formula, symmetry, theory, density of electronic states g(E) within roughly 0.2 eV on either side of the Fermi level [states/eV per atom]
Hf₃InO, Cmcm, SCAN+rVV10, 0.442
LaNi₄Si, Cmmm, v2-sregTM, 0.617